Cu4SbAs in P4mm (+0.75% biaxial strain in the (001) plane) was studied in DFT-PBE, where its average volume per atom equals 15.7 Å^3/atom.
Within PET-OMat-S (machine-learned potential), MgCdSc4Se8 in F-43m, #216 is found to have a formation energy from the elements of -1.48 eV/atom.
Within DFT-PBEsol, In2CTe in R3m (+2% biaxial strain in the (0001) plane) is found to have an average volume per atom of 24.9 Å^3/atom.
Within DFT-PBEsol, an isolated sheet of CrTe2 (+0.8% uniaxial strain along the shortest lattice vector) is found to have a density of states within about 0.2 eV of the Fermi energy of 0.627 states/eV per atom, a spin polarization near EF of 70.49 %, a maximum local spin moment of 2.463 μ_B, a strain energy Es of 0.182 meV atom⁻¹ and a 2D uniaxial stress σ (positive in tension) of 0.327 N/m.